Simulation summary

* the aqueous cleavage of the In-O bond of In(OH)2(H2O)-OSn(OH)3 (a cluster model of an oxide of In, Ga, Zn or Sn, such as IGZO or ITO) by water, 3 further explicit waters, in pure water, hydrolysis: ωB97M-V/SMD//B3LYP-D4 (remark: this method missed its lab check; the metal has fewer neighbors than in many solids, so may react far more easily than its film; the metal may hold too few waters; ωB97M-V's barriers on metals are below measured ones; forms with a further bridge, which can be much lower, were left out) ΔG‡(25 °C, largest rise from reactants or any earlier minimum) 48.4 kJ/mol, log10 of the per-bond transition state theory rate in s⁻¹ at 25 °C in pure H2O 4.3
* breaking of the Si-N bond of the SiN_x model cluster Si(NHSiH₃)(NH₂)₂-NH₂ by the H₃PO₄/H₃O⁺ pair in water, extra explicit H2O: 3, etchant: 1 mol/L, preassociated, mechanism: associative: ωB97M-V/C-PCM//B3LYP-D4 (remark: this method missed its lab check; ωB97M-V's Si-N barriers are far below those from measured etch rates) Gibbs free energy barrier at 25 °C (largest rise from the reactants or any preceding minimum, including off-path minima) 29.7 kJ/mol, base-10 logarithm of the per-bond Eyring rate in s⁻¹ at 25 °C and a pre-associated etchant concentration of 1 mol L⁻¹ 7.6
* H₃PO₄-induced cleavage of the In-O bond in the In(OH)₂(H₂O)-OGa(OH)₂(H₂O) cluster model of an In, Ga, Zn or Sn oxide (e.g. IGZO or ITO), in aqueous solution, microsolvated by 3 extra waters, 1 mol/L etchant, metal binds the entering ligand first: PBE0-D3(BJ)/SMD//B3LYP-D4 (remark: this method missed its lab check; the metal has fewer neighbors than in many solids, so may react far more easily than its film; the metal may hold too few waters; ωB97M-V's barriers on metals are below measured ones; forms with a further bridge, which can be much lower, were left out) ΔG‡(25 °C, largest rise from reactants or any earlier minimum) 44.6 kJ/mol, log10 of the pseudo-first-order Eyring rate constant per bond in s⁻¹ at 25 °C and 1 mol/L etchant 5.0
* the aqueous cleavage of the Al-P bond of Al(OH)2(H2O)-PH2 (a cluster model of AlP) by H3PO4, 3 further explicit waters, etchant at 1 mol/L, an alternative to the lowest path found, direct path with no adduct: ωB97M-V/SMD//B3LYP-D4 (remark: this method missed its lab check; the vibrations don't confirm a saddle; the metal has fewer neighbors than in many solids, so may react far more easily than its film; the metal may hold too few waters; ωB97M-V's barriers on metals are below measured ones) ΔG‡(25 °C, largest rise from reactants or any earlier minimum) 33.6 kJ/mol
* corner-site Si(OH)-Si bond of a Si10 cluster model of H-terminated Si(111), oxidized in water by a H₂O₂ + HF mixture, 3 more H2O in the explicit shell, preassociated etchant at 1 mol/L, alternative to the lowest route, oxidation via several elementary steps: ωB97M-V/SMD//B3LYP-D4 (remark: this method missed its lab check) ΔG‡(25 °C, largest rise from reactants or any earlier minimum) 109.4 kJ/mol
* oxidation of SiH(SiH₃)(OH)-SiH₃ (a cluster analogue of silicon) at its Si-Si linkage by H₂O₂ plus HCl in aqueous media, 1 mol dm⁻³ preassociated etchant, 3 further water molecules treated explicitly, oxidation in more than one elementary step: LC-ωPBE-D3(BJ)/SMD//B3LYP-D4 (remark: this method missed its lab check) ΔG‡(25 °C, largest rise from reactants or any earlier minimum) 116.6 kJ/mol, base-10 logarithm of the per-bond Eyring rate in s⁻¹ at 25 °C and a pre-associated etchant concentration of 1 mol L⁻¹ -7.6
* aqueous cleavage of the Si-O bond of Si(OH)2F-OH by F⁻ with NH4⁺, associative alternative to the most favorable pathway found, 1 M etchant as a preformed complex, 3 added explicit waters: DLPNO-CCSD(T)/CBS//B3LYP-D4 plus ωB97M-V/SMD solvation (remark: this method missed its lab check) ΔG‡(25 °C, largest rise from reactants or any earlier minimum) 48.9 kJ/mol
* aqueous hydrolysis of the Si–O bond in the Ti silicate model cluster SiF₃-OTi(OH)₃ with the assistance of H₃PO₄, with 3 extra explicit water molecules and 1 M etchant, via an associative route other than the lowest route identified: ωB97M-V/SMD//B3LYP-D4 (remark: this method missed its lab check; the metal has fewer neighbors than in many solids, so may react far more easily than its film; the metal may hold too few waters; forms with a further bridge, which can be much lower, were left out) ΔG‡(25 °C, largest rise from reactants or any earlier minimum) 55.2 kJ/mol
* F⁻-mediated hydrolysis of the Si–O linkage in the SiO₂ model compound SiF₃-OSi(OH)₃ under aqueous conditions, with 3 extra explicit water molecules and 1 M etchant, via an associative route other than the lowest route identified: ωB97M-V/C-PCM//B3LYP-D4 (remark: this method missed its lab check; the vibrations don't confirm a saddle) ΔG‡(25 °C, largest rise from reactants or any earlier minimum) 43.3 kJ/mol
* Zr(OH)₃-NHZr(OH)₃ + OH⁻ reaction in water (Zr–N cleavage, cluster model of an oxidized Zr nitride surface), 3 more waters included explicitly, 1 mol dm⁻³ etchant, proceeds by hydrolysis: ωB97M-V/C-PCM//B3LYP-D4 (remark: this method missed its lab check; the metal has fewer neighbors than in many solids, so may react far more easily than its film; the metal may hold too few waters; ωB97M-V's barriers on metals are below measured ones; forms with a further bridge, which can be much lower, were left out) ΔG‡(25 °C, largest rise from reactants or any earlier minimum) 66.2 kJ/mol, log10 of the pseudo-first-order Eyring rate constant per bond in s⁻¹ at 25 °C and 1 mol/L etchant 1.2
* aqueous reaction of HF with Si(NH₂)₂(OH)–NHSiH₃ (a molecular model of silicon nitride) to cleave the Si–N linkage, associative pathway, 2 additional explicit waters, etchant concentration 1 mol/L: ωB97M-V/C-PCM//B3LYP-D4 (remark: this method missed its lab check; probably overstates the barrier, as another protonated group would leave first; a deeper minimum may come first, from which it would be higher; ωB97M-V's Si-N barriers are far below those from measured etch rates) ΔG‡(25 °C, largest rise from reactants or any earlier minimum) 59.2 kJ/mol, log10 of the pseudo-first-order Eyring rate constant per bond in s⁻¹ at 25 °C and 1 mol/L etchant 2.4
* wet-etch step in which H₃PO₄ in water breaks the Ge-O bond of Ge(OH)₃-OSiH₃ (cluster model of the oxide formed on SiGe), second alternative to the lowest reaction path found, via an associative mechanism, 2 extra explicit waters, c(etchant) = 1 mol/L: PBE0-D3(BJ)/SMD//B3LYP-D4 (remark: this method missed its lab check) ΔG‡(25 °C, largest rise from reactants or any earlier minimum) 43.8 kJ/mol
* aqueous cleavage of the Si-P bond of Si(OH)3-PH2 (a cluster model of phosphorus-doped silicon) by HF, plus 3 explicit H2O, etchant conc. 1 M, proceeding directly with no adduct on a path other than the lowest found: DLPNO-CCSD(T)/CBS//B3LYP-D4 plus ωB97M-V/SMD solvation (remark: this method missed its lab check) ΔG‡(25 °C, largest rise from reactants or any earlier minimum) 86.3 kJ/mol
* the aqueous oxidation of the Si-Si bond of Si(SiH3)F2-SiH3 (a cluster model of silicon) by H2O2, 1 further explicit water, etchant at 1 mol/L, multistep oxidation: ωB97M-V/SMD//B3LYP-D4 (remark: this method missed its lab check) ΔG‡(25 °C, largest rise from reactants or any earlier minimum) 98.7 kJ/mol, log10 of the pseudo-first-order Eyring rate constant per bond in s⁻¹ at 25 °C and 1 mol/L etchant -4.5, Eyring log(k_2/M⁻¹ s⁻¹) per bond at 25 °C and infinite dilution -4.5
* Zr–O bond cleavage in Zr(OH)₃-OZr(OH)₃ (a cluster model of ZrO₂) by OH⁻ in aqueous solution, 3 more waters included explicitly, 1 mol dm⁻³ etchant, proceeds by hydrolysis: PBE0-D3(BJ)/SMD//B3LYP-D4 (remark: this method missed its lab check; the metal has fewer neighbors than in many solids, so may react far more easily than its film; the metal may hold too few waters; ωB97M-V's barriers on metals are below measured ones; forms with a further bridge, which can be much lower, were left out) ΔG‡(25 °C, largest rise from reactants or any earlier minimum) 40.9 kJ/mol, log10 of the pseudo-first-order Eyring rate constant per bond in s⁻¹ at 25 °C and 1 mol/L etchant 5.6
* Al–O bond cleavage in AlCl₂(H₂O)-OAl(OH)₂(H₂O) (a cluster model of Al₂O₃) by H₃PO₄ in aqueous solution, microsolvated by 3 extra waters, 1 mol/L etchant, metal binds the entering ligand first: ωB97M-V/SMD//B3LYP-D4 (remark: this method missed its lab check; the metal has fewer neighbors than in many solids, so may react far more easily than its film; the metal may hold too few waters; ωB97M-V's barriers on metals are below measured ones; forms with a further bridge, which can be much lower, were left out) ΔG‡(25 °C, largest rise from reactants or any earlier minimum) 32.8 kJ/mol, log10 of the pseudo-first-order Eyring rate constant per bond in s⁻¹ at 25 °C and 1 mol/L etchant 7.0
* SiH₂(GeH₃)-H + CH3CO3H + HF in water, oxidation at the Si-H bond (cluster model of SiGe), 1 mol dm⁻³ preassociated etchant, 3 further water molecules treated explicitly, oxidation in more than one elementary step: ωB97M-V/C-PCM//B3LYP-D4 (remark: this method missed its lab check) ΔG‡(25 °C, largest rise from reactants or any earlier minimum) 146.8 kJ/mol, base-10 logarithm of the per-bond Eyring rate in s⁻¹ at 25 °C and a pre-associated etchant concentration of 1 mol L⁻¹ -12.9
* the aqueous cleavage of the Si-Si bond of SiH(SiH3)(OH)-SiH3 (a cluster model of silicon) by F⁻ with NH4⁺, 3 further explicit waters, etchant at 1 mol/L, its parts already together, associative path: r2SCAN-D4/SMD//B3LYP-D4 (remark: this method missed its lab check) ΔG‡(25 °C, largest rise from reactants or any earlier minimum) 63.9 kJ/mol, base-10 logarithm of the per-bond Eyring rate in s⁻¹ at 25 °C and a pre-associated etchant concentration of 1 mol L⁻¹ 1.6
* the aqueous cleavage of the Si-C bond of Si(OSiH3)(OH)2-CH3 (a cluster model of a low-k organosilicate) by water (helped by NH3), 3 further explicit waters, etchant at 1 mol/L, associative path: ωB97M-V/SMD//B3LYP-D4 (remark: this method missed its lab check) ΔG‡(25 °C, largest rise from reactants or any earlier minimum) 153.6 kJ/mol, log10 of the pseudo-first-order Eyring rate constant per bond in s⁻¹ at 25 °C and 1 mol/L etchant -14.1, Eyring log(k_2/M⁻¹ s⁻¹) per bond at 25 °C and infinite dilution -14.1